{"compound": "SnMoS₄", "space_group": "Cm", "method": "r²SCAN+rVV10+SOC", "volume [Å³ per atom]": 20.5}
{"compound": "Sc₂MoAl₂Ga", "space_group": "C2/m", "system": "sheared by +3.6% between the [010] and [100] axes", "method": "LDA", "density of states within about 0.2 eV of the Fermi level [states/eV per atom]": 0.757, "energy relative to the unstrained cell [meV/atom]": 5.993, "shear stress [GPa]": 3.170}
{"compound": "Al₄PSb₃", "space_group": "P3m1", "method": "r²SCAN+SOC", "calculated band gap [eV]": 0.37}
{"compound": "Hg₄SSe₃", "space_group": "R3m", "method": "MGGAC", "calculated band gap [eV]": 0.17}
{"compound": "Cu₅Al", "space_group": "F4̄3m", "system": "cell parameters taken from Cu₅Sn", "method": "WC", "density of states within about 0.2 eV of the Fermi level [states/eV per atom]": 0.426}
{"compound": "K2TlTaSe4", "space_group": "I-42m", "method": "LDA", "remark": "doubtful: it includes the strain energy of another functional's geometry", "energy of formation [eV per atom]": -0.85}
{"compound": "cesium titanium(IV) chloride", "space_group": "P3̄m1", "lab value": "Cs2TiCl6 (Fm-3m): formation enthalpy -1797 kJ/mol", "method": "WC", "remark": "doubtful: it includes the strain energy of another functional's geometry", "energy of formation [eV per atom]": -1.91}
{"compound": "Ta4Mo", "space_group": "P-1", "method": "GGA-PBEsol", "volume [Å³ per atom]": 17.2}